First-principles data

- a-Si:H (10% H, H12Si108 cell), one CO molecule, lowest-energy solute site in one amorphous cell, centred 2.88 Å from the nearest atom of the solute-free host, minimum solute–host separation r(C–Si) = 2.62 Å: r2SCAN+rVV10 (remark: not checked against measurements; a learned potential made the glass; for the intact gas, which may also react with the glass) ΔE_sol (free gas → dissolved state, negative if exothermic) 0.22 eV, ZPE correction to the solution energy 0.04 eV
- B-doped layered hexagonal Al0.67Sc0.33N (16.7% of cation sites, layers held flat), on a wurtzite-phase (0001) template at +3% epitaxial strain, single quasirandom Al24Sc16B8N48 supercell: DFT-r2SCAN (remark: not checked against measurements) a lattice parameter 3.317 angstrom, unit-cell dimension along the c axis 4.630 angstrom
- substitutional O on the N site in the TiN(001)/m-ZrO2(010)/TiN(001) metal–insulator–metal stack, N = 9.2×10¹³ cm⁻², inside the electrode at 4.2 Å from interface 1, first shell of 6 Ti: DFT-HSE06 (remark: one site in one model; not checked against measurements) E^f at EF of the metal electrode, vs. O2 and N2 molecules -1.70 eV
- fluorinated ZnO(10-10) in the wurtzite structure, 11.9×10¹⁴ F/cm², reaction Zn* + 2 F* + CH3OH(g) → Zn vacancy + ZnF(OCH3)(g) + HF(g) at a top Zn atom (originally bonded to 4 F and 1 O), surface unit cell of 1.34 nm²: r2SCAN+rVV10 (remark: this method missed its lab check on which materials etch; the surface is metastable, as it has a lower form) overall reaction energy per atom removed 3.12 eV
- bixbyite scandium sesquioxide: optB88-vdW//rev-vdW-DF2 (remark: not checked against measurements) enthalpy of formation -3.85 eV atom⁻¹; vs observed: formation enthalpy -455.4 kcal/mol (298 K)
- amorphous Al2O3 with 7.2 OH groups/nm², In atom (in C2H6In; bonded to 2 C, and to 2 O of the surface) of reacted InMe3 (split into C2H6In (on O) and CH3 (on Al)), at a coverage of 0.90/nm²: HSE06 ΔSCF on r2SCAN+rVV10 geometries (remark: not checked against measurements; one small patch, and a learned potential made the glass; the surface is metastable, as it has a lower form; other products may be lower) BE(In 3d5/2) − BE(In 3d5/2, In bonded to 3 C in gaseous InMe3) -0.70 eV
- an O vacancy in a stack of amorphous HfO2 between TiN(111) electrodes with 5.2 more O per nm², 3.6 Å from the electrode's outer plane at interface 1, in the amorphous HfO2, at a site bonded to 4 Hf, 8.6×10¹³ per cm²: LAK (remark: one site in one model) number of electrons transferred from the defect to the electrode (Bader) 0.10
- stack of amorphous SiO2 on β-Ga2O3(-201), int. 1: HISS (remark: one small model of the interface; the same calculation in HSE06 missed its lab check) valence band offset (VBM of β-Ga2O3 less that of amorphous SiO2) 0.91 eV, conduction band offset (CBM of amorphous SiO2 less that of β-Ga2O3) 2.28 eV
- the gas-phase dissociative ionization e⁻ + AlF3(CO) → AlF2(CO) + F⁺ + 2 e⁻: CCSD(T)//ωB97X-D3(BJ) (remark: not checked against measurements) thermochemical threshold Eth(0 K) 24.37 eV
- the gas-phase reaction Zn(vinyl)2 → ZnH(vinyl) + C2H2: transition-state theory on CCSD(T)//PBE0-D3(BJ) (remark: not checked against measurements) log10 of the high-pressure-limit rate constant in s⁻¹ at 200 °C -13.3, log10 of the high-pressure-limit rate constant in s⁻¹ at 300 °C -8.7, log10 of the high-pressure-limit rate constant in s⁻¹ at 400 °C -5.4
- bare W(110) versus amorphous Si3N4 with 4.3 NH2 and 4.3 NH per nm², initial uptake of MoCl5 after the inhibitor 1,3-dimethylimidazol-2-ylidene (100 Pa; a full layer wherever it stays), precursor gas at 10 Pa: transition-state theory on r2SCAN+rVV10 (no better than guessing on published processes) (remark: this method missed its lab check on sticking probabilities; first steps on ideal surfaces, not a film's selectivity; one patch of a glass that a learned potential made; the slab has a lower form; this approach missed its lab check on selectivity; uptake on Si3N4 may be too high; uptake on W(110) may be too high) log10 uptake rate on W(110) minus log10 uptake rate on Si3N4 at 250 °C 0.0, log10 uptake rate on W(110) minus log10 uptake rate on Si3N4 at 400 °C 0.1, log10 uptake rate on W(110) minus log10 uptake rate on Si3N4 at 550 °C 0.5
- shorted MIM structure with nickel-terminated NiAl(001) plates and a (001)-oriented P4mm BaTiO3 insulator, BaO-terminated film of 17 cation planes, NiAl electrodes (CsCl structure) coherently strained to the film, sharp interfaces, monodomain: PBEsol with a finer k-mesh on r2SCAN+rVV10 geometries (remark: the same calculation in r2SCAN+rVV10 missed its lab check; includes any change in the interface's bonding) electron barrier change ΔΦn upon polarization switching (away from the electrode minus toward it) 0.19 eV